Formula	Space group	Case	Theory	Remark	Result	expt.
paraelectric LiNbO3	-	-	GLLB-SC	-	calculated band gap 4.82 eV	LiNbO3 (R3c): band gap 4.19 eV (ultraviolet reflectivity)
ordered Mg0.5Zn0.5Cu3	P4/mmm	-	PBEsol	-	volume 12.3 Å³ per atom	-
WMoO6	Cmm2	started as Cmm2 (form 2)	RPBE	doubtful: it includes the strain energy of another functional's geometry	formation energy -1.93 eV per atom	-
NiNb2O6	P-1	-	PBEsol	-	largest spin moment on one atom 1.487 μB	-
BaAl2ZrO6	R32	-	SevenNet-l3i5 (machine-learned potential)	-	volume 11.1 Å³ per atom	-
vacancy-ordered double perovskite Cs2PdI6	-	uniaxial [110] strain of +1%	PBEsol	-	density 5.385 g/cm³; mean distance to the nearest neighbour 2.966 Å; shortest distance from Pd to its first shell of neighbours 2.686 Å; longest distance from Pd to its first shell of neighbours 2.688 Å; mean transverse strain -0.355 %	-
ordered Zr0.25Ti0.75O2	Cm	-1.5% (010) biaxial strain	SevenNet-0+D3(BJ) (machine-learned potential)	-	volume 12.1 Å³ per atom	-
Ca3WO6	R-3	+1% (0001) biaxial strain	r²SCAN	-	energy relative to the unstrained cell 1.470 meV/atom; mean in-plane stress, positive in tension 1.845 GPa	-
K2NaAlF6	Fm-3m	(111) biaxial strain, ε∥ = -2.25%, ε⊥ = 0	HSE06@PBE	-	calculated band gap 9.71 eV	-
sulvanite-type Cu3TaSe4	P-43m	uniaxial [111] strain of -0.5%	PET-OMat-S (machine-learned potential)	-	energy relative to the unstrained cell 0.070 meV/atom; uniaxial stress, positive in tension -0.192 GPa	-
TaRuCN	R3m	-	PBEsol	doubtful: the gap is so narrow that the bands may be inverted	electron effective mass 0.57 electron masses	-
Sr2ScNbO6	Pmm2	-	PBEsol	doubtful	hole mass (harmonic mean over directions) 1.551 m_e	-